DFT results

TaVO5(010) surface (P2_1/m), thickness t = 7.4 Å by HSE => calculated bandgap 3.10 eV